Na2MnSnTe4 (P-4)
functional: DFT-PBEsol
onset of strong absorption (10 per μm): 1.537 eV
reflectance at 589 nm: 31.44 %
refractive index at 589 nm: 3.080
extinction coefficient at 589 nm: 1.150
refractive index at 193 nm: 1.317
extinction coefficient at 193 nm: 1.882

WPd3 (Pm-3n, No. 223)
functional: DFT-r2SCAN
volume: 15.1 Å³ per atom

Ag7Cu (C2/m, No. 12)
functional: SevenNet-0 (machine-learned potential)
formation energy: 0.04 eV per atom

PtAgRu6 (P2/m, No. 10)
functional: DFT-PBEsol
remark: without LO-TO splitting
highest zone-center phonon frequency: 249 cm⁻¹